I-covered Ru(0001) at a coverage of 7.9 I atoms/nm², starting from the clean surface, removal of one surface atom as RuI(g), 0.76 nm² cell by RPBE//r²SCAN+rVV10 (remark: not checked against measurements; an upper bound) => removal energy of the most easily removed site found, with surface species providing any ligands 4.37 eV
AlN, Ge–vacancy defect pair (GeAl–VN), charge -1, spin 1/2, about Cs symmetry, nucleus: Al with 4 N at 1.89 to 1.90 Å, 3.27 Å from the atom with the most spin, mean of 2 alike by DD-PBE0 on HSE06 geometries (remark: this charge is never the stable one; the isotropic part lacks core polarization) => a_iso(²⁷Al) 17.5 MHz, ²⁷Al dipolar hyperfine coupling b (A∥ = a_iso + 2b) 1.17 MHz
bare monoclinic HfO2(-111), F atom (bonded to C; F-C 1.37 Å) of intact adsorbed hexafluorobutadiene, coverage 0.76 per nm² by r²SCAN ΔSCF on r²SCAN+rVV10 geometries (remark: its lab check passed, but had no case like this; at best metastable, as a reacted form is lower) => F 1s BE (vs. E_vac of the adsorbate-free surface, one-point calibration to experiment) 691.39 eV
sheet of NbOI₂-type TaOFCl, F side up and Cl side down, in a form with no polar shift, on its own relaxed lattice by PBEsol (remark: not checked against measurements; it has no polar well) => energy relative to the polar phase 0.01 meV per 8-atom cell